Computed values

calcium bromide (space group Pnma, No. 62) | r²SCAN | computed bandgap energy: 4.18 eV
BaIr (space group P63/mmc, No. 194) | PBEsol | heat of formation: -0.15 eV per atom
LiTiAl6 (space group Fm-3m, No. 225) | r²SCAN | density: 2.88 g/cc | energy above the lowest-energy combination of other phases: 34 meV/atom | cohesive energy per atom: 3.72 eV per atom | D(E_F): 0.28 per eV per atom
titanium oxyfluoride (space group Cc, No. 9) | r2SCAN+rVV10 | density: 3.43 g/cc | energy above the lowest-energy combination of other phases: -32 meV/atom | cohesive energy per atom: 5.95 eV per atom; vs observed: TiOF2 (cubic, Pm-3m): density = 3.09 g/cm³ (X-ray diffraction)